Simulation summary

According to r2SCAN, orthorhombic WRuCoAl (Pmmm, #47) has a calculated band gap of 0.0 eV. At the PBEsol+DMFT level, trigonal SrScNi$_2$Ga$_2$ (P$\bar{3}$m1, #164) (cell parameters taken from SrScPt$_2$Ga$_2$) shows a largest paramagnetic-state d-shell local moment at long times of 0.075 μB, a largest instantaneous d-shell magnetic moment of 1.011 μB and a quasiparticle mass enhancement 1/Z of 1.144.